Simulation summary

Within PBEsol, HgAsP [P3m1] is found to have a volume of 23 Å³ per atom. Within vdW-DF, the point defect S_{P} (next to 3 P) in P₂Se [P2₁/m] (1 out of 16) (remark: doubtful: it includes the strain energy of another functional's geometry) is found to have a substitution energy of 0.5 eV. Rh₃Ni₃MnTa [Amm2] was studied in r²SCAN+rVV10, where its density of states within about 0.4 eV of the Fermi level equals 0.713 states/eV per atom, its spin polarisation near the Fermi level equals -5.98 % and its largest spin moment on one atom equals 3.750 μB. Within r²SCAN, the neutral point defect Vac_{V} (next to 3 C and 3 N) in VNb₂CN₂ [P3m1] (relative to the pure elements, supercell of 48 atoms) is found to have a formation energy of 4.0 eV. Within BEEF-vdW, Ga₈InAg₆ [R3̄] (remark: doubtful) is found to have a density of states within about 0.4 eV of the Fermi level of 0.281 states/eV per atom. Ag₂MgGeS₄ [Pmn2₁] was studied in r²SCAN, where its lattice constant a equals 7.686 Å, its lattice constant b equals 7.073 Å and its lattice constant c equals 6.581 Å. Within PBEsol+D3(BJ), the (010) surface of LuBiO4 [C2/c] (10.9 Å film) is found to have an ionization energy of 7.0 eV. ZnHgCd₃S₅ [R3m] was studied in PET-MAD-S 1.6 (machine-learned potential), where its formation energy equals -0.7 eV per atom. Within HSE06, Zn₃NiZr₂ [P6₃/mmc] is found to have a calculated band gap of 0.0 eV. Within HSE06, Pd4Pt2Ge3 [Amm2] is found to have a density of states within about 0.4 eV of the Fermi level of 0.171 states/eV per atom. SnAl₅Sr₂Ba₃ [P6̄m2] was studied in r²SCAN, where its lattice constant a equals 5.975 Å and its lattice constant c equals 11.08 Å. Within PBEsol, Te substituting for Sb (site 3 of 4) in GaAl4AsSb4 [R3m] (1 in 28) (remark: doubtful) is found to have a substitution energy of -0.2 eV. Within HSE06, Sb substituting for P in zinc-blende AlP [F-43m] (1 in 27) is found to have a lattice constant a of 5.501 Å, a mean distance from the doped site to its 4 nearest neighbours of 2.564 Å and a change in volume per atom of 1.356 %. LaTaO4 [Cmc21] was studied in HLE17, where its calculated widest gap near the Fermi level equals 2.836 eV and its calculated gap between filled and empty levels equals 2.836 eV. Within r²SCAN, the neutral point defect V_{N} (next to 4 Ga) in AlGa₄N₂As₃ [R3m] (periodic cell with 30 atoms) is found to have a mean outward shift of the defect site's first shell of neighbours of -0.096 Å and a largest shift of a host atom of 0.806 Å. A two-dimensional (2D) nanosheet of ScI₃ [R3̄] (1 ML) was studied in LDA, where its electron affinity equals 4.4 eV. arsenopyrite-type IrN₂ was studied in r²SCAN, where its formation energy equals 0.3 eV per atom. Within HSE06, the (110) surface of NbMo3 [Fm-3m] (6.7 Å film) (remark: doubtful: it includes the strain energy of another functional's geometry) is found to have a surface energy of 3.3 J/m². Within PET-OMat-S (machine-learned potential), TaCs₂Br₆ [P3̄m1] is found to have a shear modulus (Hill average) of 2.46 GPa, a Young's modulus (Hill average) of 6.55 GPa, an elastic constant C11 of 18.39 GPa, an elastic constant C12 of 7.12 GPa, an elastic constant C13 of 1.68 GPa and an elastic constant C33 of 7.99 GPa. the V₂AlTiC₄(010) surface [C2/m] (7.4-Å-thick slab) was studied in PBEsol, where its work function equals 4.7 eV. Within r²SCAN+D3(BJ), In₆Ti₅ [Immm] is found to have a formation energy of -0.2 eV per atom. A slab model of the (110) surface of Al₃Cu₄W (about 8 Å thick, with platinum in place of the outermost aluminum) was studied in rev-vdW-DF2, where its density of states within about 0.2 eV of the Fermi level equals 0.475 states/eV per atom. Within r²SCAN, Rh₂MnZr [P4/mmm] (remark: not the ground state) is found to have a density of states within about 0.4 eV of the Fermi level of 0.289 states/eV per atom, a spin polarisation near the Fermi level of -37.17 % and a largest spin moment on one atom of 4.173 μB. Within SCAN+rVV10, the PtSrO₃(112̄0) surface [R3̄] (11.1-Å-thick slab) is found to have a calculated band gap of 1.0 eV. Within SG4, the InI₂(001) surface [Pnna] (11.0-Å-thick slab) (remark: doubtful: it includes the strain energy of another functional's geometry) is found to have a surface energy of 0.0 J/m². Ag₃Pt₂ [I4/mmm] was studied in r²SCAN+SOC (remark: doubtful: it includes the strain energy of another functional's geometry), where its formation energy equals 0.0 eV per atom. Within r²SCAN+SOC, the (10-10) surface of Y3PdIn2Al3 [P-62m] (12.3 Å film) (remark: doubtful: it includes the strain energy of another functional's geometry) is found to have a surface energy of 1.2 J/m². Within PBEsol, the (010) surface of SrWO4 [P2/c] (17.3 Å film) is found to have an electron affinity of 3.4 eV. The neutral point defect V_{La} (next to 3 Au, 1 La and 12 Ni) in AuNi₈La₃ [Cm] (periodic cell with 36 atoms) was studied in r²SCAN, where its mean outward shift of the defect site's first shell of neighbours equals -0.186 Å and its largest shift of a host atom equals 2.695 Å. the Mn₄WNb₅(110) surface [P4/mmm] (8.7-Å-thick slab) was studied in r²SCAN, where its magnetic moment equals 0.6 μB per atom. Within r²SCAN+rVV10, S substituting for Cl in CrFCl2 [Immm] (1 in 16) is found to have a net spin moment of the cell of 1 μB and a largest spin moment on one atom of 2.522 μB. Within HSE06, the point defect Mg_{Sc} in Rh₇Sc₄Ge₆ [Im3̄m] (1 out of 8) is found to have a substitution energy of 1.5 eV.